compound & system & theory & remark & result \\
\hline
freestanding (111)-oriented monoclinic HfO2 (P21/c) thin film with a thickness of 2 cation layers & H2O coverage of 4 per 49 Å² on each side & one-shot HSE06 on r2SCAN+rVV10 orbitals and geometries & not checked against measurements; sensitive to the arrangement of H; the k-mesh can miss a band edge & ionization energy averaged over both surfaces 7.24 eV; depth of the conduction band minimum below the vacuum level, averaged over both faces 0.91 eV; calculated band gap (counting any surface states) 6.33 eV \\
freestanding (001)-oriented monoclinic ZrO2 (P21/c) thin film with a thickness of 6 cation layers & with 1 × (3 O → 2 N) substitution on each surface per 27 Å² cell & r2SCAN+rVV10 & the same calculation in HSE06 missed its lab check; the k-mesh can miss a band edge & IE from the bulk valence band edge (two-face mean) 7.90 eV \\
a free-standing (-111) film of 5 cation layers cut from monoclinic (P21/c) Hf0.5Zr0.5O2 & Hf and Zr in alternate planes, with 1 × (O replaced by 2 Cl) on each face per 44 Å² cell & one-shot HSE06 on r2SCAN+rVV10 orbitals and geometries & this method missed its lab check; the k-mesh can miss a band edge & bulk-based ionization potential (IP) of the surface with higher E_vac 8.80 eV; ionization energy from the bulk VBM at the surface with the lower vacuum level 8.77 eV \\
a free-standing (100) film of 6 cation layers cut from body-centred tetragonal (P42/mnm) GaN & indexed on a 5.5 × 5.5 × 3.2 Å cell, 2×1 cell, with 2 HF taken up on each face per 35 Å² cell & r2SCAN+rVV10 & not checked against measurements; sensitive to the arrangement of H; the k-mesh can miss a band edge & ionization energy averaged over both surfaces 8.17 eV; depth of the conduction band minimum below the vacuum level, averaged over both faces 5.59 eV; calculated band gap (counting any surface states) 2.57 eV \\